Calculated properties

Calculations on interstitial Rh in 4H-SiC (space group P63mc) (4H polytype, charge +1, spin 1, about C3v symmetry, nucleus: Rh with 6 Si at 2.17 to 2.58 Å and 6 C at 2.18 to 2.33 Å, part of the defect and with the most spin) with DD-PBE0 on HSE06 geometries (remark: transition-metal guests' couplings missed their lab check; the ground state is unsure; the orbital term is left out, and may be large) yield an isotropic ¹⁰³Rh hyperfine coupling a of 40.8 MHz and an axial ¹⁰³Rh hyperfine coupling b (A∥ = a + 2b) of 0.43 MHz.